Computed values

rev-vdW-DF2 gives an ordered monolayer of the carboxylic acid C9H18O2 (R-COOH → RCOO* + ½ H2, R = octyl) on bare Rh(111) substrate (grafting density 4.6 molecules/nm², 2 per simulation cell) a gauche defect count of the molecular tails of 0 per cell, an average number of bonds formed with the substrate of 2 per molecule and a mean d(O_mol–Rh_surf) of 2.08 Å.
rev-vdW-DF2 predicts that an ordered monolayer of the phosphonic acid C4H11O3P (R-PO(OH)2 → RPO3H* + ½ H2, R = butyl) on bare WC(0001), ending in W (4.55 molecules per nm², 1 per cell) has a gauche defect count of the molecular tails of 0 per cell, an average number of bonds formed with the substrate of 3 per molecule and a mean d(O_mol–W_surf) of 2.24 Å.
rev-vdW-DF2 predicts that an ordered monolayer of the amine C18H39N (R-NH2 → RNH2*, R = octadecyl) on bare Ag(111) substrate (grafting density 3.97 molecules/nm², 2 per simulation cell) (remark: not every molecule is bonded to the surface) has a gauche defect count of the molecular tails of 0 per cell, an average number of bonds formed with the substrate of 0.5 per molecule and a molecule–substrate bond length d(N–Ag) of 2.40 Å.
rev-vdW-DF2 predicts that an ordered monolayer of the amine C8H19N (R-NH2 → RNH2*, R = octyl) on clean MgO(100) (grafting density 3.79 molecules/nm², 1 per simulation cell) has a gauche defect count of the molecular tails of 0 per cell, an average number of bonds formed with the substrate of 1 per molecule and a molecule–substrate bond length d(N–Mg) of 2.29 Å.
rev-vdW-DF2 gives an ordered monolayer of the phosphonic acid C11H25O4P (R-PO(OH)2 → RPO3H* + ½ H2, R = 11-hydroxyundecyl) on bare Al(111) (3.63 molecules per nm², 1 per cell) a gauche defect count of the molecular tails of 0 per cell, an average number of bonds formed with the substrate of 2 per molecule and a mean d(O_mol–Al_surf) of 1.94 Å.
rev-vdW-DF2 gives an ordered monolayer of the alkyne C10H18 (Si-H* + R-C≡CH → Si-CH=CHR*, R = octyl) on H–Si(110) (one H on each surface Si) (grafting density 4.79 molecules/nm², 2 per simulation cell) a gauche defect count of the molecular tails of 0 per cell, an average number of bonds formed with the substrate of 1 per molecule and a mean d(C_mol–Si_surf) of 1.88 Å.
rev-vdW-DF2 predicts that an ordered monolayer of the carboxylic acid C5H10O2 (R-COOH → RCOO* + H*, R = butyl, H* on a surface anion) on clean AlN(101̄0) (grafting density 3.24 molecules/nm², 1 per simulation cell) has a gauche defect count of the molecular tails of 0 per cell, an average number of bonds formed with the substrate of 2 per molecule and a mean d(O_mol–Al_surf) of 1.89 Å.
rev-vdW-DF2 gives an ordered monolayer of the thiol C11H25NS (R-SH → RS* + ½ H2, R = 11-aminoundecyl) on clean TiN(100) (grafting density 3.74 molecules/nm², 1 per simulation cell) a gauche defect count of the molecular tails of 0 per cell, an average number of bonds formed with the substrate of 2 per molecule and a mean d(S_mol–Ti_surf) of 2.64 Å.
rev-vdW-DF2 gives an ordered monolayer of the thiol C18H38S (R-SH → RS* + ½ H2, R = octadecyl) on clean Ta-terminated θ-TaN(0001) (grafting density 3.84 molecules/nm², 2 per simulation cell) a gauche defect count of the molecular tails of 0 per cell, an average number of bonds formed with the substrate of 3 per molecule and a mean d(S_mol–Ta_surf) of 2.54 Å.
rev-vdW-DF2 predicts that an ordered monolayer of the carboxylic acid C5H10O2 (R-COOH → RCOO* + ½ H2, R = butyl) on bare Ru(101̄0) substrate (grafting density 4.36 molecules/nm², 1 per simulation cell) has a gauche defect count of the molecular tails of 0 per cell, an average number of bonds formed with the substrate of 2 per molecule and a mean d(O_mol–Ru_surf) of 2.06 Å.
rev-vdW-DF2 predicts that an ordered monolayer of the carboxylic acid C11H5F17O2 (R-COOH → RCOO* + H*, R = 1H,1H,2H,2H-perfluorodecyl, H* on a surface anion) on bare tetragonal SrTiO3(001), TiO2-ended (grafting density 2.2 molecules/nm², 2 per simulation cell) has a gauche defect count of the molecular tails of 1 per cell, an average number of bonds formed with the substrate of 2.5 per molecule, a mean d(O_mol–Ti_surf) of 2.08 Å and a molecule–substrate bond length d(F–Ti) of 2.39 Å.
rev-vdW-DF2 gives an ordered monolayer of the sulfonic acid C10H5F17O3S (R-SO3H → RSO3* + H*, R = 1H,1H,2H,2H-perfluorodecyl, H* on a surface anion) on bare m-HfO₂(001) surface (grafting density 2.53 molecules/nm², 2 per simulation cell) (remark: includes a rearrangement of the surface) a gauche defect count of the molecular tails of 0 per cell, an average number of bonds formed with the substrate of 2 per molecule and a mean d(O_mol–Hf_surf) of 2.21 Å.